First-principles data

Within r2SCAN+rVV10, AgTe2 in Pa-3 is found to have a plasma frequency of 3.43 eV, a rms Fermi velocity of 4.66 ×10⁵ m/s and a resistivity times mean free path of 20.0 ×10⁻¹⁶ Ω m².
Within r2SCAN shifted to the HSE06 gap, Cs2Pd3(P2O7)2 in Cmc21 is found to have a refractive index at long wavelengths of 1.71, an electronic permittivity of 2.91, a refractive index at 589 nm of 1.74, a birefringence at long wavelengths of 0.048, a birefringence at 589 nm of 0.057 and a Abbe number of 25.
Within r2SCAN+rVV10 shifted to the HSE06 gap, S6Sb2U in C2/m is found to have a refractive index at 589 nm (at 29° from c) of 2.58, a refractive index at 589 nm (along b) of 3.51 and a refractive index at 589 nm (at 33° from a) of 4.10.
Within r2SCAN shifted to the HSE06 gap with spin–orbit coupling, TlAgB2Cl8 in R-3 is found to have an onset of direct absorption at 1 per μm of 5.45 eV, a calculated onset above band gap of 0.20 eV, an onset of direct absorption at 10 per μm of 5.65 eV, a direct absorption at 589 nm of 0.00 per μm and an efficiency of an ideal solar cell 0.5 μm thick by direct absorption of 0.0 %.
As3Cd4Na in R-3m was studied in DFT (r2SCAN), where its shear modulus equals 21.0 GPa, its Young's modulus equals 53.7 GPa, its Poisson ratio equals 0.28, its density equals 5.90 g/cm³, its hydrostatic bulk modulus equals 38.1 GPa and its universal anisotropy index equals 0.50.
Within r2SCAN+rVV10, C16H24Cl2N2O4 in P-1 is found to have an electron mass (along a) of 7.0 m_e.
Within DFT (r2SCAN), BaGe3Sr in Cmmm is found to have a calculated band gap of 0.00 eV.
Within DFT (r2SCAN), AuGe2In3Sr3 in P-62m is found to have an elastic constant (C11) of 87.8 GPa, an elastic constant (C12) of 30.5 GPa, an elastic constant (C13) of 29.7 GPa, an elastic constant (C33) of 102 GPa and an elastic constant (C44) of 42.7 GPa.